anti-Th3P4-type Bi3La4 was studied in r2SCAN+rVV10, where its magnetization M equals 0.37 Bohr magnetons per atom.
As2NiSm2 (space group P6_3/mmc) was studied in DFT-r2SCAN (remark: 4f moments left out), where its magnetization M equals 0.00 Bohr magnetons per atom.
Within DFT-r2SCAN, GdInO3 (space group Pnma) (remark: the magnetic order is undecided) is found to have a magnetization M of 0.00 Bohr magnetons per atom.
Within r2SCANh, BiO4Sc (space group I4_1md) is found to have a magnetization M of 0.00 Bohr magnetons per atom.